Computed values

Compound & Space group & System & Functional & Remark & log₁₀ K_eq for the pairing reaction X + Y ⇌ XY at 100 °C (dilute limit, concentrations normalized per host atom) & log₁₀ K_eq for the pairing reaction X + Y ⇌ XY at 400 °C (dilute limit, concentrations normalized per host atom) \\
\hline
molybdenum & Im-3m & substitutional Cl-S pair (both on Mo sites), 108-site supercell & DFT (r2SCAN) & not checked against measurements; the two sharing one site, which wasn't tried, may be lower; only an order of magnitude, with no vibrational entropy & 12.8 & 7.0 \\
copper & Fm-3m & Ni_Cu-N_i pair, 108-site supercell & DFT (r2SCAN) & not checked against measurements; only an order of magnitude, with no vibrational entropy & 5.7 & 3.5 \\